Simulation summary

| compound | space group | theory | ε$_{s}$ |
|---|---|---|---|
| BiSeI (bismuth selenoiodide) | C2/m, No. 12 | r²SCAN+rVV10 | 23.8 |